Within r2SCAN+SOC, rhombohedral NaScIn2F6 (space group R3m) is found to have a r2SCAN-calculated gap including spin-orbit effects of 3.52 eV.
monoclinic PdSO3 (space group P21/m) was studied in r2SCAN+SOC, where its r2SCAN-calculated gap including spin-orbit effects equals 1.07 eV.
tetragonal SrCaLaBiO6 (space group P-4n2) was studied in r2SCAN+SOC, where its r2SCAN-calculated gap including spin-orbit effects equals 3.08 eV.
Within r2SCAN+SOC, rhombohedral LaZnAsO (space group R-3m) is found to have a r2SCAN-calculated gap including spin-orbit effects of 1.17 eV. In experiments on LaZnAsO (P4/nmm), the optical gap is 1.5 eV (direct allowed; weak absorption tail below 3 eV, assigned with bulk data and calculations, optical absorption).
Within r2SCAN+SOC, monoclinic Ba7Sr5Mo4N16 (space group P21) is found to have a r2SCAN-calculated gap including spin-orbit effects of 2.42 eV.
monoclinic Sr4AsCl5 (space group C2/m) was studied in r2SCAN+SOC, where its r2SCAN-calculated gap including spin-orbit effects equals 2.43 eV.
Within r2SCAN+SOC, monoclinic Y3BiO3 (space group C2/m) is found to have a r2SCAN-calculated gap including spin-orbit effects of 0.46 eV.
rhombohedral RbK2Rh3F12 (space group R-3m) was studied in r2SCAN+SOC, where its r2SCAN-calculated gap including spin-orbit effects equals 1.39 eV.